Calculated properties

hybrid DFT (HSE06) run on orthorhombic BeCd3Se2Te2 (Cmm2, No. 35) finished: computed Eg = 1.76 eV
hybrid DFT (HSE06) run on trigonal Nb2V2CN3 (P3m1, No. 156) finished: computed Eg = 0.00 eV
DD-RSH-CAM run on orthorhombic Sc4Se3SCl4 (Fmm2, No. 42), +2% (001) biaxial strain finished: computed Eg = 3.27 eV
HISS run on orthorhombic PtBiTe (Pmn2_1, No. 31) finished: computed Eg = 0.00 eV [expt.: PtBiTe (pyrite type): band gap 0 eV (a metal, no gap)]
hybrid DFT (HSE06) run on monoclinic Sc2LaBiO6 (Cc, No. 9) finished: computed Eg = 4.50 eV
hybrid DFT (HSE06) run on cubic LiTiRhSn (F-43m, No. 216) finished: computed Eg = 1.64 eV
DFT (PBEsol) run on rhombohedral ZnIn2SiO6 (R3, No. 146) finished: computed Eg = 1.86 eV
DFT (PBEsol) run on Hg5S2Te3 (Imm2) finished: computed Eg = 0.00 eV